Calculated properties

According to SG4, a neutral interstitial B atom (B(i)) in molybdenum silicide MoSi [P4/nmm] (32-atom simulation cell) has a density of states within about 0.4 eV of the Fermi level of 0.371 states/eV per atom.
At the r2SCAN+SOC level, a neutral Zr vacancy defect (Vac(Zr)) (next to 11 Zr) in YZr11 intermetallic [P6/mmm] (36-atom simulation cell) shows a density of states within about 0.4 eV of the Fermi level of 1.170 states/eV per atom.
At the r2SCAN+D3(BJ) level, Ru substituting for Ti in Ti2Cl3I3 [Amm2] (1 in 8) (remark: doubtful: the cells may differ in a second way, such as a distortion that only some of them made, so their differences needn't come from the stated change) shows a lattice constant a of 6.084 Å, a lattice constant b of 11.73 Å, a lattice constant c of 6.929 Å, a mean distance from the doped site to its 7 nearest neighbours of 2.566 Å and a change in volume per atom of 0.352 %.
According to PBEsol, a neutral Sn vacancy defect (Vac(Sn)) in zirconium tin sulfide Zr5Sn3S [P63/mcm] (36-atom simulation cell) has a density of states within about 0.4 eV of the Fermi level of 0.589 states/eV per atom.
At the r2SCAN level, a neutral Ti vacancy defect (Vac(Ti)) in aluminum titanium carbide Al4Ti2C5 [R-3m] (33-atom simulation cell) shows a density of states within about 0.4 eV of the Fermi level of 0.316 states/eV per atom.
According to r2SCAN, InAuCuIrSc4 [P2/m] has a mean distance from Cu to its 14 nearest neighbours of 3.094 Å and a mean distance from Au to its 14 nearest neighbours of 3.121 Å.
According to rVV10, an ultrathin sheet of ZrHfS3Se [C2/m] (3-layer-thick film) has an ionization energy of 6.2 eV.
According to r2SCAN+SOC, a neutral Te vacancy defect (Vac(Te)) (next to 2 Cd and 2 Mg) in magnesium cadmium zinc telluride Mg2CdZnTe4 [Pmm2] (32-atom supercell, elemental reference states) has a formation energy of 3.0 eV.
At the LDA level, Cl substituting for Te (Cl(Te)) in Zn2Cd2S3Te [R3m] (1 out of 4) shows a theoretical widest gap near the Fermi level of 0.648 eV and a theoretical gap between filled and empty levels of 0.000 eV.
At the PBEsol level, La3YNi14 intermetallic [R3m] shows a density of states within about 0.4 eV of the Fermi level of 0.992 states/eV per atom, a spin polarisation near the Fermi level of -15.12 %, a largest spin moment on one atom of 0.276 μB and an energy of mixing from Y2Ni7 and La2Ni7 in the R-3m structure of 6.050 meV/atom.
According to PET-MAD-S 1.6 (machine-learned potential), the (100) surface plane of AuAg5Zn6 intermetallic [C2/m] (20.3 Å thick film) (remark: doubtful) has a surface energy of 0.9 J/m².
At the MACE-MPA-0 (machine-learned potential) level, a neutral P-on-Al antisite (3-fold site) in Al2B2P3Sb [R3m] (32-atom cell, from the pure elements) shows a formation energy of 1.6 eV.